Computed values

monoclinic calcium tantalum vanadium oxide (Ca2TaVO6) in P21/c / r2SCAN+U / mean net atomic charge of Ca from Bader analysis: 1.60 e / mean net atomic charge of Ta from Bader analysis: 2.97 e / mean net atomic charge of V from Bader analysis: 1.98 e / mean net atomic charge of O from Bader analysis: -1.36 e
tetragonal Cr-Rh-Ir compound Cr3RhIr4 in I4/mmm / r2SCAN / mean net atomic charge of Cr from Bader analysis: 1.00 e / mean net atomic charge of Rh from Bader analysis: -0.15 e / mean net atomic charge of Ir from Bader analysis: -0.71 e
monoclinic Tl3PaI2Br6 in C2/m / r2SCAN+rVV10 / mean net atomic charge of Tl from Bader analysis: 0.67 e / mean net atomic charge of Pa from Bader analysis: 2.41 e / mean net atomic charge of I from Bader analysis: -0.60 e / mean net atomic charge of Br from Bader analysis: -0.54 e
orthorhombic cobalt tin fluoride (CoSn2F11) in Ibam / r2SCAN+U / mean net atomic charge of Co from Bader analysis: 2.05 e / mean net atomic charge of Sn from Bader analysis: 2.89 e / mean net atomic charge of F from Bader analysis: -0.71 e
rhombohedral La8Sb3Te4Se in R-3m / r2SCAN+rVV10 / mean net atomic charge of La from Bader analysis: 1.54 e / mean net atomic charge of Sb from Bader analysis: -1.73 e / mean net atomic charge of Te from Bader analysis: -1.41 e / mean net atomic charge of Se from Bader analysis: -1.52 e
monoclinic CuAlTeSe in Cc / r2SCAN / mean net atomic charge of Cu from Bader analysis: 0.32 e / mean net atomic charge of Al from Bader analysis: 2.09 e / mean net atomic charge of Te from Bader analysis: -1.11 e / mean net atomic charge of Se from Bader analysis: -1.31 e
hexagonal Y-Sc compound Y5Sc4 in P63/mcm / r2SCAN / mean net atomic charge of Y from Bader analysis: 0.55 e / mean net atomic charge of Sc from Bader analysis: -0.69 e
cubic Sr-Pt-Al compound SrPtAl in P213 / r2SCAN / mean net atomic charge of Sr from Bader analysis: 1.40 e / mean net atomic charge of Pt from Bader analysis: -2.91 e / mean net atomic charge of Al from Bader analysis: 1.51 e
hexagonal La-Mg-Zn compound LaMgZn4 in P6/mmm / r2SCAN / mean net atomic charge of La from Bader analysis: 1.45 e / mean net atomic charge of Mg from Bader analysis: 1.54 e / mean net atomic charge of Zn from Bader analysis: -0.75 e
cubic rubidium gallium hydride (Rb8Ga5H15) in Fd-3 / r2SCAN / mean net atomic charge of Rb from Bader analysis: 0.81 e / mean net atomic charge of Ga from Bader analysis: 0.42 e / mean net atomic charge of H from Bader analysis: -0.57 e
hexagonal zirconium lead antimonide (Zr5Pb3Sb) in P63/mcm / r2SCAN / mean net atomic charge of Zr from Bader analysis: 1.11 e / mean net atomic charge of Pb from Bader analysis: -1.47 e / mean net atomic charge of Sb from Bader analysis: -1.15 e
tetragonal Cr-Fe-Co compound CrFe2Co in P4/mmm / r2SCAN / mean net atomic charge of Cr from Bader analysis: 0.60 e / mean net atomic charge of Fe from Bader analysis: -0.08 e / mean net atomic charge of Co from Bader analysis: -0.44 e
C16H13ClO2S in P-1 / r2SCAN+rVV10 / mean net atomic charge of C from Bader analysis: 0.03 e / mean net atomic charge of H from Bader analysis: 0.07 e / mean net atomic charge of O from Bader analysis: -1.24 e / mean net atomic charge of S from Bader analysis: 1.38 e / mean net atomic charge of Cl from Bader analysis: -0.26 e
Ba2Cu3GaSn4 in P-4m2 / r2SCAN / mean net atomic charge of Ba from Bader analysis: 1.23 e / mean net atomic charge of Cu from Bader analysis: -0.35 e / mean net atomic charge of Ga from Bader analysis: -0.15 e / mean net atomic charge of Sn from Bader analysis: -0.31 e
CaMoO3 in P21/c / r2SCAN+U / mean net atomic charge of Ca from Bader analysis: 1.60 e / mean net atomic charge of Mo from Bader analysis: 2.33 e / mean net atomic charge of O from Bader analysis: -1.31 e
NASICON-type NaZr2(PO4)3 / r2SCAN / mean net atomic charge of Na from Bader analysis: 0.92 e / mean net atomic charge of Zr from Bader analysis: 2.82 e / mean net atomic charge of P from Bader analysis: 3.92 e / mean net atomic charge of O from Bader analysis: -1.53 e